Simulation summary

Compound & Case & Method & Remark & Result \\
\hline
amorphous HfO$_2$ with 6.7 OH/nm² after Ru(chd)(CO)$_3$ → Ru(chd)(CO)$_2$* + CO & reaction Ru(chd)(CO)2* + H2 → Ru(chd)(CO)2(H2) (which leaves the surface), 1.19 nm² cell, gas at 10 Pa & transition-state theory on rev-vdW-DF2//r²SCAN+rVV10 & not checked against measurements; one patch of a glass that a learned potential made & Arrhenius activation energy for reaction from the adsorbed state (250 °C) 0.50 eV; log10 of the forward rate constant from the adsorbed state (s⁻¹) at 250 °C 7.4; log10 of the backward rate constant (s⁻¹) at 250 °C 9.3; Arrhenius activation energy for desorption of the gaseous product at 250 °C 0.62 eV; decadic logarithm of the rate constant for release of the gaseous product from the surface in s⁻¹ at 250 °C 11.7; log10 of the reaction probability per impingement at T = 250 °C -5.7 \\
clean TiN(100) & reaction [CH3O]* + Mo(CO)6 → [CH3O]Mo(CO)5* + CO at a full inhibitor layer of trimethoxy(propyl)silane (bound by Si(nPr)(OMe)3 → SiC5H13O2* + CH3O*; 1.7 per nm²), 1.78 nm² cell, gas at 10 Pa & transition-state theory on rev-vdW-DF2//r²SCAN+rVV10 & not checked against measurements; an unconfirmed saddle; with estimated vibrations & Arrhenius activation energy for reaction from the adsorbed state (250 °C) 1.25 eV; log10 of the forward rate constant from the adsorbed state (s⁻¹) at 250 °C 1.0; log10 of the backward rate constant (s⁻¹) at 250 °C 9.2; log10 of the reaction probability per impingement at T = 250 °C -13.9 \\
non-crystalline SiO$_2$ with 4.1 surface OH groups per square nanometer & reaction O-H* + HfCl4 → O-HfCl3* + HCl at a full inhibitor layer of phenol (bound by phenol + OH* → C6H5O* + H2O; 4.1 per nm²), less one molecule per cell,, 1.45 nm² cell, gas at 10 Pa & transition-state theory on optB88-vdW//r²SCAN+rVV10 & not checked against measurements; one patch of a glass that a learned potential made; the slab has a lower form; with estimated vibrations & Arrhenius activation energy for reaction from the adsorbed state (250 °C) 1.25 eV; log10 of the forward rate constant from the adsorbed state (s⁻¹) at 250 °C -0.6; log10 of the backward rate constant (s⁻¹) at 250 °C 7.5; log10 of the reaction probability per impingement at T = 250 °C -10.9 \\
bare Cu(111) & reaction [C4H9S]* + Ru(EtCp)(NC4H4) → EtCp* + [C4H9S]Ru(NC4H4) (Ru(EtCp)(NC4H4) = (ethylcyclopentadienyl)(pyrrolyl)ruthenium) at a full inhibitor layer of butanethiol (bound by BuSH → C4H9S* + ½ H2; 6.1 per nm²), less one molecule per cell,, 1.48 nm² cell, gas at 10 Pa & transition-state theory on r²SCAN+rVV10 & not checked against measurements; an inhibitor lifts off the surface, over an unknown barrier; an unconfirmed saddle; includes a rearrangement of the surface; the top may be a constrained point on the way into the layer; with estimated vibrations & Arrhenius activation energy for reaction from the adsorbed state (250 °C) 2.46 eV; log10 of the pre-exponential factor for the reaction from the adsorbed state in s⁻¹ at 250 °C 13.6; log10 of the forward rate constant from the adsorbed state (s⁻¹) at 250 °C -10.1; log10 of the reaction probability per impingement at T = 250 °C -25.3 \\